According to r2SCAN meta-GGA, YAu2In2 (Pmmn) has an optical absorption per unit volume of a small spherical particle in water between 400 and 700 nm of 17 μm²/μm³ and an optical absorption per unit volume of a small spherical particle in water between 700 and 1350 nm of 4.0 μm²/μm³. According to r2SCAN meta-GGA, Y3Se2S (Immm) has an optical absorption per unit volume of a small spherical particle in water between 400 and 700 nm of 54 μm²/μm³ and an optical absorption per unit volume of a small spherical particle in water between 700 and 1350 nm of 5.0 μm²/μm³. At the r2SCAN meta-GGA level, CaLaPdGa (F-43m) shows an optical absorption per unit volume of a small spherical particle in water between 400 and 700 nm of 23 μm²/μm³ and an optical absorption per unit volume of a small spherical particle in water between 700 and 1350 nm of 10 μm²/μm³. At the r2SCAN meta-GGA level, Zr3Ni2In3 (P-62m) shows an optical absorption per unit volume of a small spherical particle in water between 400 and 700 nm of 14 μm²/μm³ and an optical absorption per unit volume of a small spherical particle in water between 700 and 1350 nm of 3.8 μm²/μm³. According to r2SCAN meta-GGA, Ca2PdAuAs2 (P-6m2) has an optical absorption per unit volume of a small spherical particle in water between 400 and 700 nm of 17 μm²/μm³ and an optical absorption per unit volume of a small spherical particle in water between 700 and 1350 nm of 9.0 μm²/μm³. At the r2SCAN meta-GGA level, Ca2RhIr3As4 (P-4m2) shows an optical absorption per unit volume of a small spherical particle in water between 400 and 700 nm of 22 μm²/μm³ and an optical absorption per unit volume of a small spherical particle in water between 700 and 1350 nm of 6.2 μm²/μm³. According to r2SCAN+rVV10, As4Te3 (R-3m) has an optical absorption per unit volume of a small spherical particle in water between 400 and 700 nm of 5.9 μm²/μm³ and an optical absorption per unit volume of a small spherical particle in water between 700 and 1350 nm of 1.6 μm²/μm³. At the r2SCAN meta-GGA level, LaZn2P2 (P-3m1) shows an optical absorption per unit volume of a small spherical particle in water between 400 and 700 nm of 8.5 μm²/μm³ and an optical absorption per unit volume of a small spherical particle in water between 700 and 1350 nm of 11 μm²/μm³. At the r2SCAN meta-GGA level, Mg3Pt2Hg (P4/mmm) shows an optical absorption per unit volume of a small spherical particle in water between 400 and 700 nm of 18 μm²/μm³ and an optical absorption per unit volume of a small spherical particle in water between 700 and 1350 nm of 2.7 μm²/μm³. According to r2SCAN meta-GGA, BaNi4As2 (R-3m) has an optical absorption per unit volume of a small spherical particle in water between 400 and 700 nm of 25 μm²/μm³ and an optical absorption per unit volume of a small spherical particle in water between 700 and 1350 nm of 6.1 μm²/μm³. At the r2SCAN meta-GGA level, B2 SrCd shows an optical absorption per unit volume of a small spherical particle in water between 400 and 700 nm of 39 μm²/μm³ and an optical absorption per unit volume of a small spherical particle in water between 700 and 1350 nm of 9.3 μm²/μm³. According to r2SCAN meta-GGA, Ca5ScIn6 (Immm) has an optical absorption per unit volume of a small spherical particle in water between 400 and 700 nm of 19 μm²/μm³ and an optical absorption per unit volume of a small spherical particle in water between 700 and 1350 nm of 6.1 μm²/μm³. At the r2SCAN meta-GGA level, LaCo2GeB (I4mm) shows an optical absorption per unit volume of a small spherical particle in water between 400 and 700 nm of 15 μm²/μm³ and an optical absorption per unit volume of a small spherical particle in water between 700 and 1350 nm of 6.1 μm²/μm³. According to r2SCAN+rVV10, Ca2P (Fm-3m) has an optical absorption per unit volume of a small spherical particle in water between 400 and 700 nm of 9.9 μm²/μm³ and an optical absorption per unit volume of a small spherical particle in water between 700 and 1350 nm of 16 μm²/μm³. At the r2SCAN meta-GGA level, PrSi2 (I41/amd) shows an optical absorption per unit volume of a small spherical particle in water between 400 and 700 nm of 17 μm²/μm³ and an optical absorption per unit volume of a small spherical particle in water between 700 and 1350 nm of 4.9 μm²/μm³. According to r2SCAN meta-GGA, SrCaSn (P63/mmc) has an optical absorption per unit volume of a small spherical particle in water between 400 and 700 nm of 17 μm²/μm³ and an optical absorption per unit volume of a small spherical particle in water between 700 and 1350 nm of 2.5 μm²/μm³.